Calculated properties

V4Nb (space group #166); r²SCAN; theoretical density: 6.906 g cm⁻³; ⟨d_NN⟩: 2.590 angstrom; length of lattice vector a: 4.297 angstrom; lattice parameter c: 13.38 angstrom; mean bond length between the Nb site and its 8 nearest neighbours: 2.667 angstrom
SrPt2P2 (space group #139); mBEEF; electronic DOS in a window of about ±0.2 eV centered on the Fermi energy: 0.374 states/eV per atom